Computed values

1. Si, vanadium interstitial, charge 0, spin 5/2, about Td symmetry, nucleus: V with 10 Si at 2.49 to 2.73 Å, part of the defect and with the most spin: PBEsol on HSE06 geometries (remark: transition-metal guests' couplings missed their lab check; the ground state is unsure; the orbital term is left out, and may be large) isotropic hyperfine constant a_iso of vanadium-51 -35.7 MHz, vanadium-51 axial hyperfine parameter b (with A∥ = a + 2b) 0.00 MHz